First-principles data

compound, symmetry, system, theory, remark, result, experiment
W3MoSi8, P2/m, "neutral W vacancy (site 2 of 2), 24-atom cell, from the pure elements", AM05, doubtful: it includes the strain energy of another functional's geometry, formation energy 3.52 eV, -
Cd3HgSe2Te2, P3m1, -, HSE06+D3(BJ), -, calculated width of the largest electronic gap close to EF 0.646 eV; calculated energy of the lowest unoccupied state relative to the highest occupied state 0.646 eV, -
NaBaPbReO6, F-43m, -, WC, doubtful: the cell and its end members may not have kept one structure, mixing energy relative to NaBa₂ReO₆ and NaPb₂ReO₆ in the Fm-3m structure -1.850 meV atom⁻¹, -
trigonal GaAl₂Sb₃, No. 156, "(11-20) facet, t_film = 8.7 Å", PET-MAD-S 1.6 (machine-learned potential), -, surface formation energy 0.63 J m⁻², -
CrPtTe2, P-3m1, "(11-20) surface, 8.3 Å film", DFT-PBEsol, doubtful, average nearest-neighbour interatomic distance 2.674 angstrom; smallest interatomic separation 2.635 angstrom, -
Nb3W3C5, Cm, "B substituting for C (site 1 of 3), 6.67% B", DFT-PBE, -, a 5.413 angstrom; length of lattice vector b 9.456 angstrom; c 5.391 angstrom; average distance from the impurity site to the 6 nearest atoms 2.212 angstrom; ΔV_atom/V_atom 0.412 %, -
TiZr, -, "(100) surface slab, t_film ≈ 8 Å, surface ∥ parent {11-20}_hex, Nb replacing the outermost Ti", DFT-PBEsol, -, average nearest-neighbour interatomic distance 2.811 angstrom; vertical height h between the lowest and highest atoms 6.204 angstrom; first-neighbor distance from a substitutional site to the film's host atoms 2.594 angstrom, -
molybdenum disilicide (MoSi₂), -, "(001) surface slab, ca. 8 Å thick, outermost silicon exchanged for aluminum", DFT (LDA), -, work function Φ 3.51 eV, -
hexagonal PbSiC₂, No. 186, "(11-20) facet, t_film = 8.5 Å", DFT-PBE, -, surface formation energy 0.99 J m⁻², -
cubic TiRuTe, No. 216, -, WC, -, calculated E_gap 0.75 eV, -
Be6ZnCdO8, Imm2, -, vdW-DF, -, volume per atom 9.5 A^3/atom, -
rhombohedral sodium niobium oxide, No. 161, -, SevenNet-l3i5+D3(BJ) (machine-learned potential), -, K0 109 GPa, NaNbO3 (Pbcm): bulk modulus 157.5 GPa (298 K)
rhombohedral boron subphosphide (B₆P), No. 166, "(0001) facet, t_film = 7.9 Å", PBE+D3(BJ), -, VBM depth below vacuum 5.47 eV, -
trigonal TiPtSe₂Te₂, No. 164, "point defect Al_{Pt}, 1/4 substitution", rev-vdW-DF2, -, electronic density of states near the Fermi level (within about 0.4 eV) 0.568 states/eV per atom; total spin magnetic moment of the cell 0.000 Bohr magnetons; largest on-site spin moment 0.000 Bohr magnetons, -
purple plague (AuAl₂), No. 225, "(111) facet, t_film = 13.9 Å", DFT-r2SCAN, -, average nearest-neighbour interatomic distance 2.576 angstrom; film thickness (nucleus to nucleus) 11.76 angstrom; smallest interatomic separation 2.549 angstrom, -
cubic Pb₄Te₃Se, No. 221, -, DFT-r2SCAN, -, mass per unit volume 7.962 g/cm³; average nearest-neighbour interatomic distance 3.228 angstrom; a 6.457 angstrom; avg. distance from Te to its 6 NNs 3.228 angstrom; avg. distance from Se to its 6 NNs 3.228 angstrom, -